{"formula": "SnFBr + Br channel of gas-phase SnFBr2 dissociation", "xc": "B2GP-PLYP-D3(BJ)//ωB97X-D3(BJ)", "remark": "not checked against measurements", "bond dissociation energy at 0 K [eV]": 1.23}